Computed values

HSE06 hybrid DFT predicts that the (110) surface of CaPtAl4 (Cmcm) (4.0 Å film) has a work function of 3.76 eV. DFT-LDA predicts that the (100) surface plane of Y3CBi (P4/mbm) (3.4 Å film) has a computed band gap of 0.00 eV. MACE-MPA-0 (machine-learned potential) gives the (010) surface plane of Sc6O5 (C2/m) (9.4 Å film) a surface energy of 1.35 J/m². r2SCAN+SOC gives the Be_Ge defect (10-fold site) in Nb5Ge3 (Fmmm) (1 in 12) (remark: doubtful: it includes the strain energy of another functional's geometry) a substitution energy of 1.33 eV. r2SCAN meta-GGA gives the (010) surface of Ga3Al2N2Sb3 (Cm) (5.7 Å film) a surface energy of 0.28 J/m². DFT (PBEsol) gives TeSe2O6 (P21/c) a volume of 16.5 Å³ per atom. r2SCAN meta-GGA predicts that GaGeSb (P-3m1) has a lattice constant a of 4.237 Å and a lattice constant c of 10.42 Å. r2SCAN+D3(BJ) predicts that V substituting for Cu in CuSiO3 (Pmma) (12.5% V) (remark: not the ground state) has a lattice constant a of 8.811 Å, a lattice constant b of 2.839 Å, a lattice constant c of 4.526 Å, a mean distance from the doped site to its 4 nearest neighbours of 1.931 Å and a change in volume per atom of 0.176 %.